Computed values

Formula	Symmetry	Case	Functional	Remark	Result
monoclinic hafnia	-	$\mathrm{H_{i}}$-$\mathrm{Sn_{Hf}}$ complex, charge +1, C1 symmetry, local vibrational mode: the highest of 2, mainly a stretch of O-H	r²SCAN	-	harmonic vibrational wavenumber 3517 cm^-1; harmonic frequency with the defect's H replaced by D 2558 cm^-1; ¹⁸O-labelled mode wavenumber in the harmonic approximation (label replacing one ¹⁶O at 0.98 Å from the H of the defect) 3506 cm^-1
α-quartz SiO$_2$(0001) with a geminal silanol density of 9.7 nm⁻²	-	etch step (*O)2SiF2 + SF4(g) → (*O)SiF3 + *OSF3 (SF4 breaking the Si-O back bond), 1.44 nm² supercell	transition-state theory on HSE06-D3(BJ)//r2SCAN+rVV10	r2SCAN+rVV10 missed its lab check on barriers	log10 of the reaction rate per free site in s⁻¹ from the gas phase at 1 Torr and 25 °C -35.4; log10 of the reaction rate per free site in s⁻¹ from the gas phase at 1 Torr and 250 °C -20.3; log10 of the reaction rate per free site in s⁻¹ from the gas phase at 1 Torr and 600 °C -12.1; log10 of the forward rate constant (s⁻¹) at 25 °C, starting from the adsorbed reactant -31.6; log10 of the forward rate constant (s⁻¹) at 250 °C, starting from the adsorbed reactant -13.4; log10 of the forward rate constant (s⁻¹) at 600 °C, starting from the adsorbed reactant -3.7
CCCC on Mo(321)	-	-	rev-vdW-DF2	-	shortest adsorbate-to-substrate C–Mo bond distance 2.11 Å; max. C-C bond length (adsorbate) 1.47 Å
nickel monoaluminide (NiAl)	Pm-3m	$\mathrm{Ge_{Ni}}$	RPBE	not checked against measurements	ΔE$_f$ relative to the most stable Ge site (Ni-rich limit set by E$_f$ = 0 for a native defect) 2.20 eV; ΔE$_f$ relative to the most stable Ge site (Al-rich limit set by E$_f$ = 0 for a native defect) 0.39 eV; relative formation energy of Ge (most stable site = 0) at chemical potentials midway between the two limits 1.30 eV
the gas-phase dissociative ionization e⁻ + NbO(NH2)3 → Nb(NH2)3⁺ + O + 2 e⁻	-	-	CCSD(T)//ωB97X-D3(BJ)	not checked against measurements; some of this molecule's thresholds have a large triples correction; a structure keeps a stray imaginary mode	thermochemical reaction threshold ΔE(0 K) 13.82 eV
Al(CH$_3$CH(CH$_2$)CH$_3$)3F* → Al(CH$_3$CH(CH$_2$)CH$_3$)3* + F* on the Al-terminated Al$_3$Ta(110) surface	-	-	harmonic transition-state theory on r2SCAN+rVV10//rev-vdW-DF2	the same calculation in rev-vdW-DF2 missed its lab check on barriers	lg(k$_{fwd}$/s⁻¹) at 200 °C 1.3; lg(k$_{fwd}$/s⁻¹) at 300 °C 3.4; lg(k$_{fwd}$/s⁻¹) at 400 °C 5.0; log10(k$_{rev}$/s⁻¹) at 300 °C, per site at unit coverages 8.8
the reaction cyclo[CH2CH2CHCHCH]* → CpH* + H* on Al-terminated γ-TiAl(110)	-	-	optB88-vdW//rev-vdW-DF2	not checked against measurements	ΔE$_{rxn}$ (species adsorbed separately) 0.03 eV
Al$_3$YN$_4$	Cm	$\mathrm{F_{i}}$, atomically ordered alloy	r²SCAN	the guest may have taken a host atom's site; this charge state isn't settled	distance between F and its nearest neighbor Al in the +3 charge state 1.92 Å
Ru(dmbd)(CO)3 adsorbed on Ru(0001)	-	dmbd: 2,3-dimethylbutadiene	rev-vdW-DF2	this method missed its lab check on binding energies; a ligand is bound by another atom than usual; some starts fell apart, so it may be short-lived	Gibbs free energy change on adsorption (harmonic) at 200 °C and 10 Pa -2.23 eV; Gibbs free energy change on adsorption (harmonic) at 300 °C and 10 Pa -1.90 eV; Gibbs free energy change on adsorption (harmonic) at 400 °C and 10 Pa -1.57 eV
gas-phase ion-pair formation e⁻ + Ni(CO)3(PMe3) → Ni(CO)2(PMe3)⁻ + CO⁺ + e⁻	-	-	r2SCAN-D4//ωB97X-D3(BJ)	not checked against measurements; the double hybrid and the other functionals disagree	thermochemical reaction threshold ΔE(0 K) 14.74 eV
In-Ga-Zn oxide (amorphous, 2:2:1 metal atomic ratio)	-	O atom (bonded to 2 In and 1 Ga; 2.53 Å from the defect) at interstitial H (charge +1; as a hydroxyl; nearest metals Ga at 2.4 Å, In at 2.5 Å, Ga at 2.5 Å, Zn at 2.6 Å and Ga at 2.9 Å)	r²SCAN	not checked against measurements; a learned potential made the glass; without the cell's charged background, about 0.2 eV higher per unit of positive charge; with the core hole its sign may differ	initial-state contribution to the O 1s binding energy shift from the average over O atoms in the defect-free film 0.23 eV; initial-state ΔBE(O 1s) vs. the same atom without the defect 0.27 eV
Al$_5$W (0001)	P6$_3$22	outer planes as cut: Al3/Al2W/Al3/Al2W at depths of 0.0/2.2/4.4/6.6 Å	optB88-vdW//rev-vdW-DF2	not checked against measurements	work function Φ 4.5 eV
amorphous InGaZnO4	-	O atom (bonded to 1 In and 3 Zn; 3.17 Å from the defect) at interstitial H (charge -1; as H on metal; nearest metals Zn at 1.7 Å, Zn at 1.7 Å, Ga at 2.8 Å, Zn at 3.4 Å and Ga at 3.5 Å)	HSE06 on r2SCAN geometries	such values missed their lab check; a learned potential made the glass; usually not the lowest form at this charge; includes a lasting rearrangement of the glass	nuclear quadrupole coupling constant C_Q of ¹⁷O 1.72 MHz
the gas-phase dissociation MoI5 → MoI4 + I	-	-	CCSD(T)//ωB97X-D3(BJ)	not checked against measurements; some of this molecule's thresholds have a large triples correction	0 K bond dissociation energy 0.64 eV
the gas-phase dissociative electron attachment e⁻ + MoS → Mo + S⁻	-	-	PBE0-D3(BJ)//ωB97X-D3(BJ)	not checked against measurements	thermochemical reaction threshold ΔE(0 K) 1.61 eV
SiGe (F-43m) with Al on 3.7% of the Ge sites (8.7×10²⁰ cm⁻³)	-	ordered alloy, periodic array of neutral dopants, at the undoped r2SCAN lattice, no spin-orbit coupling	LAK on r2SCAN geometries	not checked against measurements	E$_V$(doped) − E$_V$(undoped) with the host cores aligned 0.128 eV; spectral weight P$_{Km}$(k) of the valence band edge state 94 %; Al contribution to the valence band maximum 3.1 %; host-core-aligned shift of the conduction band minimum (CBM) with doping 0.063 eV; Bloch spectral weight of the CB edge 99 %; Al character at the bottom of the conduction band 1.0 %